4H-silicon carbide in P6<sub>3</sub>mc, C<sub>Si</sub>-Cl<sub>C</sub>, 4H polytype, charge 0, spin 1/2, on the hexagonal site of C and the quasi-cubic site of Si, about Cs symmetry, nucleus: Si with 4 C at 1.88 to 1.91 Å and 1 Si at 2.65 Å, 2.65 Å from the atom with the most spin, mean of 2 alike
functional: PBEsol on HSE06 geometries
remark: the isotropic part lacks core polarization
isotropic hyperfine interaction with the ²⁹Si nucleus: -24.1 MHz
A<sub>dip</sub>(²⁹Si) (A∥ = A<sub>iso</sub> + 2A_dip): -1.43 MHz

diamond cubic Si in Fd-3m, Au on Si's site next to Ga on Si's site, charge 0, spin 1, about C3v symmetry, nucleus: Si with 3 Si at 2.34 to 2.37 Å and 1 Ga at 2.39 Å, 4.01 Å from the atom with the most spin, mean of 3 alike
functional: hybrid DFT (HSE06)
remark: the ground state is unsure; the isotropic part lacks core polarization
isotropic hyperfine interaction with the ²⁹Si nucleus: -6.51 MHz
A<sub>dip</sub>(²⁹Si) (A∥ = A<sub>iso</sub> + 2A_dip): -1.94 MHz

zincblende GeSi, point defect Se<sub>Si</sub>, an ordered alloy, charge +1, spin 1/2, about Td symmetry, nucleus: Si with 4 Ge at 2.38 to 2.40 Å, 2.38 Å from the atom with the most spin, mean of 12 alike
functional: hybrid DFT (HSE06)
remark: the isotropic part lacks core polarization
isotropic hyperfine interaction with the ²⁹Si nucleus: 4.94 MHz
A<sub>dip</sub>(²⁹Si) (A∥ = A<sub>iso</sub> + 2A_dip): 0.17 MHz

β-silicon nitride in P6<sub>3</sub>/m, P<sub>Si</sub>-Ti<sub>Si</sub>, charge 0, spin 1/2, about C1 symmetry, nucleus: Si with 4 N at 1.67 to 1.76 Å, 2.95 Å from the atom with the most spin
functional: PBEsol on HSE06 geometries
remark: the isotropic part lacks core polarization
isotropic hyperfine interaction with the ²⁹Si nucleus: -24.5 MHz
A<sub>dip</sub>(²⁹Si) (A∥ = A<sub>iso</sub> + 2A_dip): -0.66 MHz

sinoite (disilicon dinitride oxide), point defect Cr<sub>Si</sub>, charge -2, spin 2, about C1 symmetry, nucleus: Si with 1 O at 1.65 Å and 3 N at 1.65 to 1.76 Å, 3.22 Å from the atom with the most spin
functional: hybrid DFT (HSE06)
remark: the isotropic part lacks core polarization
isotropic hyperfine interaction with the ²⁹Si nucleus: -6.20 MHz
A<sub>dip</sub>(²⁹Si) (A∥ = A<sub>iso</sub> + 2A_dip): -0.54 MHz

HfZrO4 in Pc, Si on Hf's site next to Sr on Hf's site, polar orthorhombic phase, Hf and Zr in alternate (001) planes, charge -1, spin 1/2, about C1 symmetry, nucleus: Si with 4 O at 1.66 to 1.68 Å, part of the defect, 3.02 Å from the atom with the most spin
functional: r2SCAN on HSE06 geometries
remark: this charge is never the stable one; the isotropic part lacks core polarization
isotropic hyperfine interaction with the ²⁹Si nucleus: 15.8 MHz
A<sub>dip</sub>(²⁹Si) (A∥ = A<sub>iso</sub> + 2A_dip): -0.53 MHz

hafnon (hafnium orthosilicate), P<sub>Si</sub>-V<sub>Hf</sub>, charge 0, spin 1/2, about C1 symmetry, nucleus: Si with 4 O at 1.61 to 1.70 Å, 1.7 Å from the atom with the most spin
functional: hybrid DFT (HSE06)
remark: this charge is never the stable one; the isotropic part lacks core polarization
isotropic hyperfine interaction with the ²⁹Si nucleus: 32.9 MHz
A<sub>dip</sub>(²⁹Si) (A∥ = A<sub>iso</sub> + 2A_dip): -0.99 MHz

α-quartz SiO2 in P3221, S on O's site next to a vacancy of O, charge -1, spin 1/2, about C1 symmetry, nucleus: Si with 2 O at 1.66 to 1.69 Å, 1 S at 2.15 Å and 1 Si at 2.37 Å, with the most spin
functional: DD-PBE0 on HSE06 geometries
remark: a lower, rearranged state exists; the isotropic part lacks core polarization
isotropic hyperfine interaction with the ²⁹Si nucleus: -600 MHz
A<sub>dip</sub>(²⁹Si) (A∥ = A<sub>iso</sub> + 2A_dip): -27.6 MHz